Q: What does HISS give for an N vacancy near the interface of a Si3N4 layer on the polar faces of GaN (Si3N4/GaN interface #2 (N-polar, (000-1)), 4.0 Å on the amorphous Si3N4 side, bonded to 3 Si) (remark: one site in one model; a metastable level in HSE06; not converged with the cell's size; the same calculation in HSE06 missed its lab check)?
A: The (+3/+2) charge transition level above the VBM of GaN is 2.84 eV.